Q: What does PW6B95-D3(BJ)//ωB97X-D3(BJ) give for the initial complex formed between RhCl2F and HF in the gas phase before protolytic cleavage to RhClF2 and HCl (triplet) (remark: not checked against measurements)?
A: The H_rel (298 K, separated reactants as zero) is -39.6 kJ/mol.

Task: estimate the PW6B95-D3(BJ)//ωB97X-D3(BJ) result for the reactant complex (RC) for the ligand-exchange reaction SiH(OCH3)3 + AlH3 → SiH2(OCH3)2 + AlH2(CH3O) in the gas phase (singlet) (remark: not checked against measurements).
Answer: H_rel (298 K, separated reactants as zero) -96.0 kJ/mol

Q: What does r2SCAN-D4//ωB97X-D3(BJ) give for the reactant complex of the gas-phase protolysis AlF2I + HI → AlFI2 + HF (singlet) (remark: not checked against measurements)?
A: The H_rel (298 K, separated reactants as zero) is -38.0 kJ/mol.

Task: estimate the PW6B95-D3(BJ)//ωB97X-D3(BJ) result for the product complex of the gas-phase ligand exchange Ta((CH3)3CN)(N(CH3)2)3 + AlH(CH3)2 → TaH((CH3)3CN)(N(CH3)2)2 + Al(N(CH3)2)(CH3)2 (singlet) (remark: not checked against measurements).
Answer: H_rel (298 K, separated reactants as zero) -185.4 kJ/mol

Q: What does r2SCAN-D4//ωB97X-D3(BJ) give for the reactant complex (RC) for the ligand-exchange reaction WCl5 + Ga(CH3)3 → W(CH3)Cl4 + Ga(CH3)2Cl in the gas phase (doublet) (remark: not checked against measurements; strong spin-orbit coupling is left out)?
A: The H_rel (298 K, separated reactants as zero) is -25.1 kJ/mol.

Task: estimate the ωB97M-V//ωB97X-D3(BJ) result for the reactant complex of the gas-phase protolysis Ru(acac)2(CO)2 + HCl → Ru(acac)Cl(CO)2 + Hacac (singlet; Hacac: acetylacetone (enol), acac: acetylacetonate) (remark: not checked against measurements).
Answer: H_rel (298 K, separated reactants as zero) -32.7 kJ/mol

Task: estimate the r2SCAN-D4//ωB97X-D3(BJ) result for the product complex of the gas-phase ligand exchange W(CH3)3Br2 + Al(CH3)3 → W(CH3)4Br + Al(CH3)2Br (doublet) (remark: not checked against measurements; strong spin-orbit coupling is left out).
Answer: H_rel (298 K, separated reactants as zero) -71.7 kJ/mol

Q: What does r2SCAN-D4//ωB97X-D3(BJ) give for the reactant complex of the gas-phase silylation MoO2(acac)2 + SiH2Cl2 → MoO2(SiHCl2)(acac) + Hacac (singlet; Hacac: acetylacetone (enol), acac: acetylacetonate) (remark: not checked against measurements)?
A: The H_rel (298 K, separated reactants as zero) is -26.1 kJ/mol.